Computed values

1. ZnSiO3 ilmenite, cobalt-on-zinc substitution, 1/8 substitution: HSE06 lattice parameter a 4.743 Å, c-axis length 13.82 Å, doped-site bond distance d_avg, averaged over the 3 nearest neighbours 2.000 Å, per-atom volume change ΔV/V0 -0.033 %
2. molybdenite (MoS2) [P63/mmc, No. 194], silicon-on-sulfur substitution, 1/16 substitution: r2SCAN+D3(BJ) lattice parameter a 3.192 Å, c-axis length 12.11 Å, doped-site bond distance d_avg, averaged over the 3 nearest neighbours 2.400 Å, per-atom volume change ΔV/V0 -0.446 %
3. BaPtS6 [P-1, No. 2]: HSE06 lattice parameter a 5.592 Å, b-axis length 5.963 Å, c-axis length 7.776 Å, mass per unit volume 3.620 g cm⁻³, average nearest-neighbor distance ⟨dNN⟩ 2.219 Å, mean bond length at the Pt site for 4-fold coordination 2.339 Å
4. GaAlTeS [P3m1, No. 156], antimony-on-tellurium substitution, 1/9 substitution: r2SCAN+D3(BJ) lattice parameter a 3.810 Å, c-axis length 8.251 Å, doped-site bond distance d_avg, averaged over the 3 nearest neighbours 2.612 Å, per-atom volume change ΔV/V0 -0.384 %